According to rev-vdW-DF2, β1-NiZn (P4/mmm) (remark: not checked against measurements) has a formation energy per atom of -0.3 eV per atom.

At the RPBE//rev-vdW-DF2 level, zirconium(III) iodide (ZrI3) (P63/mcm, hexagonal) (remark: not checked against measurements; has imaginary modes) shows a formation energy per atom (from solid Zr and I₂ gas) of -1.0 eV per atom.

In experiments on V2O5 (Pmmn), the formation enthalpy is -1551 kJ/mol (orthorhombic, 298 K). According to rev-vdW-DF2, alpha-V2O5 (Pmmn) (remark: not checked against measurements; has imaginary modes) has a formation energy per atom of -2.4 eV per atom.

Measurements on Cu2O (Pn-3m) find a formation enthalpy of -168.6 kJ/mol (cubic). According to r2SCAN+rVV10//rev-vdW-DF2, cuprite red copper oxide (remark: not checked against measurements) has a formation energy per atom of -0.5 eV per atom.

Experiment gives HfB2 (P6/mmm) a formation enthalpy of -80 kcal/mol, or -1.16 eV/atom (298 K). According to rev-vdW-DF2, AlB2-type hafnium diboride (P6/mmm, hexagonal) (remark: not checked against measurements) has a formation energy per atom of -1.0 eV per atom.

At the r2SCAN+rVV10//rev-vdW-DF2 level, molybdenum(IV) iodide (MoI4) (Cmc21, orthorhombic) (remark: not checked against measurements; open d shells are described poorly without a U) shows a formation energy per atom (from solid Mo and I₂ gas) of -0.6 eV per atom.

At the optB88-vdW//rev-vdW-DF2 level, orthorhombic dicobalt phosphide (remark: not checked against measurements; a lower electronic state may exist) shows a formation energy per atom (from solid Co and black phosphorus) of -0.5 eV per atom.

According to optB86b-vdW on r2SCAN geometries, ditantalum carbide (Ta2C) (P-3m1, trigonal) has a formation energy per atom (against diamond) of -0.7 eV per atom.

In the lab, Ni2B (I4/mcm) shows a formation enthalpy of -63.8 kJ/mol, or -0.22 eV/atom (tetragonal, 298 K). At the optB88-vdW//rev-vdW-DF2 level, dinickel boride (Ni2B) (I4/mcm, tetragonal) (remark: not checked against measurements) shows a formation energy per atom of -0.2 eV per atom.

In experiments on TiB2 (P6/mmm), the formation enthalpy is -76.6 kcal/mol (298 K, recommended from two calorimetric studies). According to RPBE on r2SCAN geometries, titanium diboride (TiB2) (P6/mmm, hexagonal) has a formation energy per atom of -1.0 eV per atom.

As measured, NbF5 (C2/m) has a formation enthalpy of -1813.8 kJ/mol (298 K). According to rev-vdW-DF2, niobium(V) fluoride (NbF5) (C2/m, monoclinic) (remark: not checked against measurements; has imaginary modes) has a formation energy per atom of -3.2 eV per atom.

Measurements on W2N (Fm-3m) find a formation enthalpy of -17.2 kcal/mol, or -0.249 eV/atom (298 K). At the r2SCAN+rVV10//rev-vdW-DF2 level, W2N (R-3m) (remark: not checked against measurements) shows a formation energy per atom of -0.3 eV per atom.

According to r2SCAN+rVV10//rev-vdW-DF2, NbZn2 Laves phase (remark: not checked against measurements) has a formation energy per atom of -0.2 eV per atom.

According to optB88-vdW//rev-vdW-DF2, Ta3P (P42/nbc, tetragonal) (remark: not checked against measurements) has a formation energy per atom (from solid Ta and black phosphorus) of -0.6 eV per atom.

At the rev-vdW-DF2 level, Rh2Si (Pnma, orthorhombic) shows a formation energy per atom of -0.7 eV per atom.

At the optB88-vdW//rev-vdW-DF2 level, Ta3I7 (Cmce) (remark: not checked against measurements) shows a formation energy per atom (from solid Ta and I₂ gas) of -0.8 eV per atom.